Simulation summary

free-standing (100) slab of polar orthorhombic (Pca21) ZrO2 with 6 cation layers, polar axis [001], replacements of 3 O by 2 N, 1 per side per 26 Å² cell / LDA on r²SCAN+rVV10 geometries (remark: not checked against measurements; the bare film is only metastable) / energy of the substituted film plus released H2O minus that of the bare film plus consumed NH3, per 3 O replaced by 2 N: 5.120 eV
slab model of the antipolar orthorhombic Pbca Hf0.5Zr0.5O2 (010) surface (free-standing, 6 cation layers), planes indexed in a 10.0 × 5.2 × 5.1 Å lattice, alternating hafnium and zirconium planes, NH replacing oxygen at 2 site(s) per 51 Å² on each face / r²SCAN+rVV10 (remark: not checked against measurements; the bare film is only metastable) / energy of reaction of the bare film with NH3 to release H2O, per O replaced by NH (exothermic if negative): 0.906 eV